Computed values

Mo in #229, complex of substitutional Ti_Mo with off-centre F_Mo, 108-site supercell, pair separation 2.06 Å, lattice-site separation 3.15 Å, 4 common host neighbors, F coordinated by 4 Mo by DFT (r2SCAN) -> change in the relaxation volume on pairing 0.4 Å³, largest displacement of a host atom 0.08 Å, Bader charge of Ti 1.21 e, shortest Ti-Mo distance 2.69 Å, displacement of Ti off the lattice site 0.09 Å, Bader charge of F -0.81 e
Ru in P63/mmc, Mg-C pair (Mg on Ru's site and interstitial C), 96-site supercell, 3.29 Å apart, sharing 3 host neighbours, C beside 6 Ru by DFT (r2SCAN) -> change in the relaxation volume on pairing -0.3 Å³, largest displacement of a host atom 0.12 Å, Bader charge of Mg 1.54 e, shortest Mg-Ru distance 2.67 Å, displacement of Mg off the lattice site 0.02 Å, Bader charge of C -0.85 e